Within r2SCAN+rVV10, a slab model of the tetragonal Hf₀.₅Zr₀.₅O₂ (100) surface (P42/nmc, free-standing, 8 cation layers) (top and bottom each with 1 replacement(s) of one O by 2 Cl per 37 Å² cell, alternating atomic layers of Hf and Zr, (hkl) in the 3.6 × 3.6 × 5.2 Å setting) (remark: not checked against measurements; the bare film is only metastable) is found to have a surface reaction energy for HCl on the bare film, per O swapped for 2 Cl with H₂O eliminated (negative if downhill) of -2.870 eV and a ΔIP vs. bare film (bulk VBM reference, mean of both surfaces) of 1.77 eV.
Within PBEsol on r2SCAN+rVV10 geometries, a free-standing (011) film of 8 cation layers cut from polar orthorhombic (Pca21) HfO2 (polar axis c, with 1 × (O replaced by 2 Cl) on each face per 37 Å² cell) (remark: not checked against measurements; includes the effect of the field from its faces' net charge; the bare film is only metastable; it may have no barrier to the lower form; only metastable) is found to have a surface reaction energy for HCl on the bare film, per O swapped for 2 Cl with H₂O eliminated (negative if downhill) of -2.209 eV.